{"compound": "SiO₂/Si₀.₇₅Ge₀.₂₅(110) interface with the Si₀.₇₅Ge₀.₂₅ strained to Si", "system": "Si dangling bond (backed by three Si, a centre of the Pb family) near the interface, 0.7 Å into the Si0.75Ge0.25 from interface 2, total charge -1, reaction: Si-H → H in one of that atom's back bonds", "method": "DFT (r2SCAN)", "remark": "one path at one site in one model; the end is hardly a minimum; a carrier stays in the bands, so the reacting atoms have another charge; only H's modes are counted, with one too many at the saddle; the same calculation in HSE06 missed its lab check", "ZPE correction to the forward barrier (H) [eV]": -0.020, "zero-point vibrational energy (ZPVE) correction to the forward barrier height, deuterium case [eV]": -0.014, "ΔE_ZPE,rev (H) [eV]": 0.002, "zero-point vibrational energy correction to the reverse activation barrier, deuterium isotope [eV]": 0.002, "reaction ZPE change, products minus reactants, with ¹H [eV]": -0.023, "ZPE(final state) − ZPE(initial state), D isotope [eV]": -0.016}
{"compound": "an extra Au atom in amorphous InGaZnO4", "system": "charge +2, Fermi level at mid-gap, mean over cells' lowest sites", "method": "DFT (r2SCAN)", "remark": "not checked against measurements; a learned potential made the glass; charge or spin leaves the guest in some cells", "dissolution energy relative to bulk Au [eV]": 1.22, "solution energy relative to an isolated Au atom [eV]": -2.20}
{"compound": "amorphous phase of Al₃O₃N", "system": "reaction Al-O + NH3 → Al-NH2 + H-O of one molecule with one Al-O bond, at one 1.78 Å bond picked for a low transition state and for a low product, with the attacked Al bonded to 4 O and 1 N, and the leaving O to 3 Al at angles of 131° and 134° to the bond", "method": "r2SCAN on r2SCAN+rVV10 geometries", "remark": "barely checked against measurements; a learned potential made the glass; other bonds change too; probably about 0.2 eV too low, to judge by coupled cluster on molecules; the search is unsure in glasses with a metal; includes the molecule's move from another atom, where it may react more easily; the attacked bond doesn't fully break", "activation energy relative to the molecule's lowest-energy state next to the bond [eV]": 0.72}
{"compound": "amorphous phase of GeSe₂", "system": "one CO2 molecule", "method": "transition-state theory on PBE0-D3(BJ) on r2SCAN+rVV10 geometries", "remark": "not checked against measurements; a learned potential made the glass; uncertain by an order of magnitude or more; a real film may be far more permeable; in some cells counted from a lower form of the glass, or the top is approximate, as no saddle converged", "log10 permeability in mol/(m s Pa) at 200 °C (dilute-gas limit, median of 5 cells)": -19.7, "log10 permeability in mol/(m s Pa) at 400 °C (dilute-gas limit, median of 5 cells)": -18.3}
{"compound": "InGaZnO₄ (amorphous)", "system": "In atom (bonded to 6 O; 3.92 Å from the defect) at an O vacancy (charge +2; the missing O was bonded to 1 In, 1 Ga and 2 Zn; nearest metals Zn at 1.9 Å, Ga at 2.0 Å, Zn at 2.4 Å, In at 2.5 Å and Ga at 3.2 Å)", "method": "HSE06 on r2SCAN geometries", "remark": "such values missed their lab check, which had only other elements; a learned potential made the glass", "C_Q (e²qQ/h) of ¹¹⁵In [MHz]": -133}
{"compound": "zinc-blende Si₀.₅Ge₀.₅", "space_group": "F4̄3m, no. 216", "system": "O interstitial complexed with an O interstitial, an ordered alloy, charge 0, Cs symmetry, local vibrational mode: the 2nd highest of 7, mainly a stretch of Si-O", "method": "HSE06 at r2SCAN's lattice", "harmonic vibrational frequency (64-site supercell, single k-point) [1/cm]": 950}
{"compound": "amorphous phase of In-Ga-Zn-O with 3:2:1 cation stoichiometry", "system": "In atom (bonded to 6 O; 3.40 Å from the defect) at an O vacancy holding one H (charge -1; as H on metal; the missing O was bonded to 2 In and 2 Ga; nearest metals Ga at 1.6 Å, Ga at 1.7 Å, In at 2.5 Å, In at 2.9 Å and In at 3.5 Å)", "method": "LAK on r2SCAN geometries", "remark": "such values missed their lab check, which had only other elements; a learned potential made the glass; metals trap two of the electrons, and in HSE06 such forms are almost never as stable as charge +1; includes a lasting rearrangement of the glass", "C_Q (e²qQ/h) of ¹¹⁵In [MHz]": -141}
{"compound": "Ge", "system": "Al substitutional, at the measured lattice, charge -1, Td symmetry, local vibrational mode: the only one, 3-fold degenerate", "method": "DFT (PBEsol)", "harmonic vibrational frequency (64-site supercell, single k-point) [1/cm]": 375}